compound	space group	method	result	experimental value
Ra2HoCu2CoO7	#47	r2SCAN+U shifted to the HSE06 gap	n(0) 2.46; ε_inf 6.06; refractive index n (λ = 589 nm) 3.01; long-wavelength Δn 0.430; birefringence at 589 nm 0.933; direct absorption edge (α = 1 μm⁻¹) 2.29 eV	-
Cs2MoSe4	#62	r2SCAN+rVV10 shifted to the HSE06 gap	n(0) 2.45; ε_inf 6.01; refractive index n (λ = 589 nm) 3.34; long-wavelength Δn 0.044; birefringence at 589 nm 0.184; direct absorption edge (α = 1 μm⁻¹) 1.99 eV	-
Tl2UI4Br2	C2/m	r2SCAN+U shifted to the HSE06 gap	n(0) 2.08; ε_inf 4.31; refractive index n (λ = 589 nm) 2.18; long-wavelength Δn 0.039; birefringence at 589 nm 0.050; direct absorption edge (α = 1 μm⁻¹) 2.67 eV	-
Ba(XeF2)5(AsF6)2	#69	r2SCAN shifted to the HSE06 gap	n(0) 1.57; ε_inf 2.45; refractive index n (λ = 589 nm) 1.59; long-wavelength Δn 0.218; birefringence at 589 nm 0.236; V-number 42	-
MoO(OH)	#11	r2SCAN+U+rVV10 shifted to the HSE06 gap	n(0) 2.10; ε_inf 4.40; refractive index n (λ = 589 nm) 2.17; long-wavelength Δn 0.086; birefringence at 589 nm 0.110; V-number 21	-
CsPuGeSe3	#11	r2SCAN+rVV10 shifted to the HSE06 gap	n(0) 2.56; ε_inf 6.57; refractive index n (λ = 589 nm) 2.87; long-wavelength Δn 0.509; birefringence at 589 nm 0.727; direct absorption edge (α = 1 μm⁻¹) 1.49 eV	-
Sc2I2Cl	#12	r2SCAN+rVV10 shifted to the HSE06 gap	n(0) 2.69; ε_inf 7.23; refractive index n (λ = 589 nm) 2.04; long-wavelength Δn 0.237; birefringence at 589 nm 0.497; direct absorption edge (α = 1 μm⁻¹) 1.37 eV	-
Co2Nb2O7	C2/m	r2SCAN+U shifted to the HSE06 gap	n(0) 2.05; ε_inf 4.22; refractive index n (λ = 589 nm) 2.11; long-wavelength Δn 0.083; birefringence at 589 nm 0.090; V-number 25	-
pentahydrite (MgSO4·5H2O)	-	r2SCAN+rVV10 shifted to the HSE06 gap	n(0) 1.50; ε_inf 2.26; refractive index n (λ = 589 nm) 1.51; long-wavelength Δn 0.025; birefringence at 589 nm 0.025; V-number 90	refractive index = 1.495 (pentahydrite, at 589 nm, least principal value)
K2HgSnTe4	#121	r2SCAN+rVV10 shifted to the HSE06 gap	n(0) 2.88; ε_inf 8.32; refractive index n (λ = 589 nm) 3.60; long-wavelength Δn 0.414; birefringence at 589 nm 1.131; direct absorption edge (α = 1 μm⁻¹) 1.61 eV	-
Ba2CrO3F	#129	r2SCAN+U shifted to the HSE06 gap	n(0) 1.94; ε_inf 3.76; refractive index n (λ = 589 nm) 1.98; long-wavelength Δn 0.002; birefringence at 589 nm 0.003; V-number 33	-
Rb2Co(SO4)2·6H2O Tutton's salt	-	r2SCAN+U shifted to the HSE06 gap	n(0) 1.51; ε_inf 2.28; refractive index n (λ = 589 nm) 1.52; long-wavelength Δn 0.012; birefringence at 589 nm 0.012; V-number 80	refractive index = 1.489 (single crystal, at 656 nm, middle principal value), size of the birefringence = 0.0155 (monoclinic Tutton's salt, single crystal, at 589 nm)
BaCaVO(PO4)2	#14	r2SCAN+U shifted to the HSE06 gap	n(0) 1.74; ε_inf 3.02; refractive index n (λ = 589 nm) 1.76; long-wavelength Δn 0.086; birefringence at 589 nm 0.092; V-number 51	-
Rb2MnF4	I4/mmm	r2SCAN+U shifted to the HSE06 gap	n(0) 1.47; ε_inf 2.16; refractive index n (λ = 589 nm) 1.48; long-wavelength Δn 0.001; birefringence at 589 nm 0.001; V-number 81	-
BaSrMn2O5	#123	r2SCAN+U shifted to the HSE06 gap	n(0) 2.16; ε_inf 4.68; refractive index n (λ = 589 nm) 2.26; long-wavelength Δn 0.147; birefringence at 589 nm 0.185; V-number 14	-
TlSbCl6	#15	r2SCAN+rVV10 shifted to the HSE06 gap	n(0) 1.96; ε_inf 3.86; refractive index n (λ = 589 nm) 2.02; long-wavelength Δn 0.018; birefringence at 589 nm 0.023; V-number 20	-
EuCuTeO6	#163	r2SCAN shifted to the HSE06 gap	n(0) 2.15; ε_inf 4.61; refractive index n (λ = 589 nm) 2.29; long-wavelength Δn 0.167; birefringence at 589 nm 0.241; V-number 7.6	-
KMnTeO6	#149	r2SCAN shifted to the HSE06 gap	n(0) 2.39; ε_inf 5.70; refractive index n (λ = 589 nm) 2.25; long-wavelength Δn 0.732; birefringence at 589 nm 0.583; direct absorption edge (α = 1 μm⁻¹) 1.21 eV	-
La2Ti3O9	P-1	r2SCAN shifted to the HSE06 gap	n(0) 2.10; ε_inf 4.42; refractive index n (λ = 589 nm) 2.15; long-wavelength Δn 0.091; birefringence at 589 nm 0.100; V-number 29	-
C10H14Cl2N4OZn	#2	r2SCAN+rVV10 shifted to the HSE06 gap	n(0) 1.72; ε_inf 2.95; refractive index n (λ = 589 nm) 1.75; long-wavelength Δn 0.234; birefringence at 589 nm 0.262; V-number 29	-
orthorhombic perovskite NaVF3	-	r2SCAN+U shifted to the HSE06 gap	n(0) 1.48; ε_inf 2.18; refractive index n (λ = 589 nm) 1.49; long-wavelength Δn 0.002; birefringence at 589 nm 0.002; V-number 67	-
Ba2AlO3F	P4/nmm	r2SCAN shifted to the HSE06 gap	n(0) 1.82; ε_inf 3.31; refractive index n (λ = 589 nm) 1.84; long-wavelength Δn 0.013; birefringence at 589 nm 0.015; V-number 51	-
C22H32N4O4	P-1	r2SCAN+rVV10 shifted to the HSE06 gap	n(0) 1.71; ε_inf 2.92; refractive index n (λ = 589 nm) 1.75; long-wavelength Δn 0.290; birefringence at 589 nm 0.337; V-number 24	-
WO(P2O7)	#62	r2SCAN+rVV10 shifted to the HSE06 gap	n(0) 1.83; ε_inf 3.36; refractive index n (λ = 589 nm) 1.87; long-wavelength Δn 0.071; birefringence at 589 nm 0.069; V-number 27	-
GdWN3	#11	r2SCAN shifted to the HSE06 gap	n(0) 2.55; ε_inf 6.52; refractive index n (λ = 589 nm) 2.72; long-wavelength Δn 0.130; birefringence at 589 nm 0.162; V-number 11	-
AgZnIrF6	#163	r2SCAN shifted to the HSE06 gap+SOC	n(0) 1.64; ε_inf 2.68; refractive index n (λ = 589 nm) 1.66; long-wavelength Δn 0.031; birefringence at 589 nm 0.032; V-number 39	-
C14H26Cl4Hg2N2O4P2S2	#2	r2SCAN+rVV10 shifted to the HSE06 gap	n(0) 1.77; ε_inf 3.15; refractive index n (λ = 589 nm) 1.82; long-wavelength Δn 0.174; birefringence at 589 nm 0.205; V-number 24	-
Ag2ZrCl6	#148	r2SCAN+rVV10 shifted to the HSE06 gap	n(0) 1.99; ε_inf 3.98; refractive index n (λ = 589 nm) 2.06; long-wavelength Δn 0.013; birefringence at 589 nm 0.014; V-number 19	-
Tl2PbThS4	#10	r2SCAN shifted to the HSE06 gap+SOC	n(0) 2.89; ε_inf 8.33; refractive index n (λ = 589 nm) 3.37; long-wavelength Δn 0.036; birefringence at 589 nm 0.241; direct absorption edge (α = 1 μm⁻¹) 1.93 eV	-
C18H26K2N2O4S4	#2	r2SCAN+rVV10 shifted to the HSE06 gap	n(0) 1.79; ε_inf 3.20; refractive index n (λ = 589 nm) 1.84; long-wavelength Δn 0.152; birefringence at 589 nm 0.175; V-number 22	-
Y(OH)2Br	P21/m	r2SCAN+rVV10 shifted to the HSE06 gap	n(0) 1.88; ε_inf 3.55; refractive index n (λ = 589 nm) 1.91; long-wavelength Δn 0.084; birefringence at 589 nm 0.089; V-number 42	-
C2H12F5N6Sb	#12	r2SCAN+rVV10 shifted to the HSE06 gap	n(0) 1.55; ε_inf 2.39; refractive index n (λ = 589 nm) 1.56; long-wavelength Δn 0.100; birefringence at 589 nm 0.106; V-number 44	-